P42/nmc tetragonal Hf0.5Zr0.5O2 containing 6.25% tin on the metal sites, on a (111) polar-phase template at -2% epitaxial strain, in its own energetically favored orientation, one Hf15Zr15Sn2O64 quasirandom configuration
functional: r²SCAN+rVV10
remark: the tetragonal cell is distorted, and is tetragonal only on average
effective number of nearest neighbors of Sn: 5.7
average bond length of Sn: 2.081 Å
effective number of nearest neighbors of Hf: 6.3
average bond length of Hf: 2.120 Å
effective number of nearest neighbors of Zr: 6.3
average bond length of Zr: 2.132 Å